First-principles data

ordered Ta0.5Nb0.5N (P-6m2, No. 187), V_Ta^0 center, 36-atom cell, from the pure elements by rev-vdW-DF2 (remark: doubtful: it includes the strain energy of another functional's geometry) -> formation energy 3.58 eV